Formula	Space group	Case	Functional	Remark	Result	measured
Au3Si	Pmm2	-	HISS	-	density of states N(E) averaged over approximately E_F ± 0.2 eV 0.238 states/eV per atom; average electron speed at the Fermi level 11.89 10⁵ m/s	-
Ru₅Ge₂Si₃	P4/mmm	-	LDA	-	density of states N(E) averaged over approximately E_F ± 0.2 eV 0.146 states/eV per atom	-
ZrN	P-62m	-	revTPSS	-	density of states N(E) averaged over approximately E_F ± 0.2 eV 0.690 states/eV per atom	-
WHf₂N₃	Immm	at the lattice parameters of Hf₂CrN₃	GGA-PBEsol	-	density of states N(E) averaged over approximately E_F ± 0.2 eV 0.355 states/eV per atom	-
Mg3CuAg2	P4/mmm	on the lattice of Mg3AuAg2	GGA-PBEsol	-	density of states N(E) averaged over approximately E_F ± 0.2 eV 0.303 states/eV per atom; Drude plasma energy ħω_p averaged over directions 8.008 eV; ab-plane unscreened plasma frequency 8.134 eV; bare c-axis plasma frequency ω_p,c 7.749 eV; direction-averaged ρλ 9.520 10⁻¹⁶ Ω m²; ρλ perpendicular to the c-axis 9.187 10⁻¹⁶ Ω m²	-
CuScHf	P4/nmm	at the lattice parameters of HfTiCu	revTPSS	-	density of states N(E) averaged over approximately E_F ± 0.2 eV 0.879 states/eV per atom; spin polarization P close to the Fermi level -14.14 %; largest atomic spin magnetic moment 0.364 μB	-
InTi₃N	Cmmm	-	r2SCAN+D3(BJ)	-	density of states N(E) averaged over approximately E_F ± 0.2 eV 0.707 states/eV per atom	-
InNiY	P6̄2m	-	r2SCAN+rVV10+SOC	-	density of states N(E) averaged over approximately E_F ± 0.2 eV 0.745 states/eV per atom	-
titanium diselenide	R3m	-	r2SCAN+D3(BJ)	-	density of states N(E) averaged over approximately E_F ± 0.2 eV 0.507 states/eV per atom; average electron speed at the Fermi level 1.374 10⁵ m/s	-
IrPdLaGe₂	I4̄m2	-	r²SCAN	-	density of states N(E) averaged over approximately E_F ± 0.2 eV 0.770 states/eV per atom; Drude plasma energy ħω_p averaged over directions 3.758 eV; ab-plane unscreened plasma frequency 3.822 eV; bare c-axis plasma frequency ω_p,c 3.627 eV; direction-averaged ρλ 12.86 10⁻¹⁶ Ω m²; ρλ perpendicular to the c-axis 11.83 10⁻¹⁶ Ω m²	-
famatinite Cu₃SbS₄	-	-	GGA-PBEsol	-	density of states N(E) averaged over approximately E_F ± 0.2 eV 0.266 states/eV per atom	-
WTa₂TiN₄	P3m1	-	SCAN+rVV10	-	density of states N(E) averaged over approximately E_F ± 0.2 eV 0.241 states/eV per atom	-
AuTiZr	Imma	at the lattice parameters of ZrTiIr	GGA-PBEsol	-	density of states N(E) averaged over approximately E_F ± 0.2 eV 1.281 states/eV per atom; Drude plasma energy ħω_p averaged over directions 3.438 eV; direction-averaged ρλ 11.33 10⁻¹⁶ Ω m²	-
CdPtV₆	Pm3̄	at the lattice parameters of V₆PtIn	GGA-PBEsol	doubtful: the average over energy may be far from the value at the Fermi level itself, and can even change the other way	density of states N(E) averaged over approximately E_F ± 0.2 eV 1.408 states/eV per atom	-
RuAl7	Fmmm	-	r²SCAN	doubtful: the average over energy may be far from the value at the Fermi level itself, and can even change the other way	density of states N(E) averaged over approximately E_F ± 0.2 eV 0.357 states/eV per atom	-
SnAg₅	C2	-	AM05	-	density of states N(E) averaged over approximately E_F ± 0.2 eV 0.274 states/eV per atom	-
ZnPt₂Ru	I4̄m2	-	GGA-PBEsol	-	density of states N(E) averaged over approximately E_F ± 0.2 eV 0.992 states/eV per atom; average electron speed at the Fermi level 2.050 10⁵ m/s; Voigt–Reuss–Hill shear modulus 97.05 GPa; Hill-averaged Young's modulus 258.2 GPa; elastic stiffness c11 338.1 GPa; elastic stiffness c12 211.2 GPa	-
HfCuGa2	P4/mmm	on the lattice of TaCuGa2	LDA	-	density of states N(E) averaged over approximately E_F ± 0.2 eV 0.296 states/eV per atom; average electron speed at the Fermi level 6.856 10⁵ m/s	-
Ba2N2Br	C2/c	-0.8% uniaxial strain along [100]	GGA-PBEsol	-	density of states N(E) averaged over approximately E_F ± 0.2 eV 0.443 states/eV per atom; energy relative to the unstrained structure 0.169 meV per atom; longitudinal stress in uniaxial tension (+) or compression (−) -0.358 GPa	-
Cu₂Nb	I4/mmm	at the lattice parameters of NbPt₂	WC	-	density of states N(E) averaged over approximately E_F ± 0.2 eV 1.088 states/eV per atom; average electron speed at the Fermi level 2.759 10⁵ m/s	-
AlGa₂NSb₂	Imm2	-	HSE06	-	density of states N(E) averaged over approximately E_F ± 0.2 eV 0.090 states/eV per atom	-
W2Mo3N5	P-6m2	-	HSE12s	-	density of states N(E) averaged over approximately E_F ± 0.2 eV 0.465 states/eV per atom	-
SnSiGe₂	R3m	1 GPa	r²SCAN	-	density of states N(E) averaged over approximately E_F ± 0.2 eV 0.020 states/eV per atom	-
Au₂CaSr	Fm3̄m	-	GGA-PBEsol	-	density of states N(E) averaged over approximately E_F ± 0.2 eV 0.669 states/eV per atom; average electron speed at the Fermi level 6.610 10⁵ m/s; Voigt–Reuss–Hill shear modulus 19.55 GPa; Hill-averaged Young's modulus 51.96 GPa; elastic stiffness c11 75.51 GPa; elastic stiffness c12 38.22 GPa	-
Al₄MgSr	P6/mmm	+1% axial strain in the [112̄0] direction	r²SCAN	-	density of states N(E) averaged over approximately E_F ± 0.2 eV 0.479 states/eV per atom	-
TlV₂	I4/mmm	at the lattice parameters of Nb₂Tl	optB88-vdW	-	density of states N(E) averaged over approximately E_F ± 0.2 eV 1.107 states/eV per atom; average electron speed at the Fermi level 2.602 10⁵ m/s	-
Ni₂LaCaAs₂	P3̄m1	-	optB86b-vdW	-	density of states N(E) averaged over approximately E_F ± 0.2 eV 0.442 states/eV per atom	-
CuMgTe₂	Amm2	at the lattice parameters of MgAgTe₂	r²SCAN	-	density of states N(E) averaged over approximately E_F ± 0.2 eV 0.484 states/eV per atom; average electron speed at the Fermi level 4.575 10⁵ m/s; Drude plasma energy ħω_p averaged over directions 3.438 eV; direction-averaged ρλ 22.67 10⁻¹⁶ Ω m²	-
Al₂AgZr₂	P4/mbm	-	HISS	-	density of states N(E) averaged over approximately E_F ± 0.2 eV 0.287 states/eV per atom	-
Ta3ZrVN5	P3m1	-	GGA-PBEsol	-	density of states N(E) averaged over approximately E_F ± 0.2 eV 0.235 states/eV per atom; Voigt–Reuss–Hill shear modulus 222.3 GPa; Hill-averaged Young's modulus 543.3 GPa; elastic stiffness c11 603.0 GPa; elastic stiffness c12 191.0 GPa; elastic stiffness c13 136.6 GPa	-
Ag₃Cd	P6̄m2	-	LDA+SOC	-	density of states N(E) averaged over approximately E_F ± 0.2 eV 0.288 states/eV per atom	-
L12 CoNi₃	Pm3̄m	+0.8% equibiaxial strain in (001)	r²SCAN	doubtful: the cells may be in different spin or electronic states, so their differences needn't come from the stated change	density of states N(E) averaged over approximately E_F ± 0.2 eV 1.131 states/eV per atom; average electron speed at the Fermi level 2.738 10⁵ m/s; spin polarization P close to the Fermi level -76.98 %; largest atomic spin magnetic moment 2.040 μB; energy relative to the unstrained structure 0.699 meV per atom; average in-plane normal stress (+ tensile, − compressive) -1.346 GPa	unstrained CoNi3 (Fm-3m): ordered moment = 1.9 μB (for Co, neutron diffraction)